Crystal	Space group	System	Method	Remark	Result
Hf2CrMn	Fm-3m	-2% uniaxial strain along [111]	r2SCAN+SOC	-	density of states within about 0.2 eV of the Fermi level 0.657 states/eV per atom; largest spin moment on one atom 2.660 μB; largest orbital moment on one atom, in size 0.088 μB
TaNi	Pm-3m	-	mBEEF	-	density of states within about 0.2 eV of the Fermi level 1.274 states/eV per atom; mean Fermi velocity 3.523 10⁵ m/s
ScAuSn5	P4/mmm	on the lattice of ScAuIn5	r2SCAN meta-GGA	doubtful	density of states within about 0.2 eV of the Fermi level 0.654 states/eV per atom
Mg4Pt2PdIn	R-3m	on the lattice of Mg4Pt2PdAg	r2SCAN meta-GGA	-	density of states within about 0.2 eV of the Fermi level 0.256 states/eV per atom; shear modulus (Hill average) 41.07 GPa; Young's modulus (Hill average) 110.9 GPa; elastic constant C11 204.5 GPa; elastic constant C12 95.13 GPa; elastic constant C13 69.74 GPa
V3Cr2C2N3	R3m	-	rSCAN	doubtful: the average over energy may be far from the value at the Fermi level itself, and can even change the other way	density of states within about 0.2 eV of the Fermi level 0.586 states/eV per atom
ScZr4TiGe4	P4/m	-	r2SCAN meta-GGA	-	density of states within about 0.2 eV of the Fermi level 0.850 states/eV per atom; shear modulus (Hill average) 81.98 GPa; Young's modulus (Hill average) 202.3 GPa; elastic constant C11 228.4 GPa; elastic constant C12 74.72 GPa; elastic constant C13 80.95 GPa
InAl3P4	Fmmm	on the lattice of InAl3As4	DFT-LDA	-	density of states within about 0.2 eV of the Fermi level 0.506 states/eV per atom
Ag2O	R-3m	-	r2SCAN meta-GGA	-	density of states within about 0.2 eV of the Fermi level 0.666 states/eV per atom
Nb2MnFeIr2Al2	P-4m2	+1.5% biaxial strain in the (001) plane	r2SCAN meta-GGA	-	density of states within about 0.2 eV of the Fermi level 0.734 states/eV per atom; spin polarisation near the Fermi level 13.47 %; largest spin moment on one atom 3.633 μB; energy relative to the unstrained cell 0.148 meV/atom; mean in-plane stress, positive in tension 0.482 GPa
MgZnPt6	Fm-3m	-	BEEF-vdW	-	density of states within about 0.2 eV of the Fermi level 0.980 states/eV per atom
HfSnS2Te2	P-3m1	-	vdW-DF2	-	density of states within about 0.2 eV of the Fermi level 0.205 states/eV per atom
HfNiSi3	Cmmm	-	r2SCAN+rVV10	-	density of states within about 0.2 eV of the Fermi level 0.189 states/eV per atom
YPd4Cu2Si	R-3m	+1.5% biaxial strain in the (0001) plane	DFT (PBEsol)	-	density of states within about 0.2 eV of the Fermi level 0.480 states/eV per atom; energy relative to the unstrained cell 5.026 meV/atom; mean in-plane stress, positive in tension 3.567 GPa
Mn4Pd4Ni	I4/mmm	-	DFT (PBEsol)	-	density of states within about 0.2 eV of the Fermi level 0.904 states/eV per atom; spin polarisation near the Fermi level 8.92 %; largest spin moment on one atom 3.501 μB
Rh3Ni2	R-3m	-	optPBE-vdW	-	density of states within about 0.2 eV of the Fermi level 1.756 states/eV per atom; spin polarisation near the Fermi level -22.44 %; largest spin moment on one atom 0.543 μB
CuInSn6	R-3	-1.2% uniaxial strain along [1-100]	DFT-LDA	-	density of states within about 0.2 eV of the Fermi level 0.469 states/eV per atom; energy relative to the unstrained cell 0.368 meV/atom; uniaxial stress, positive in tension -0.470 GPa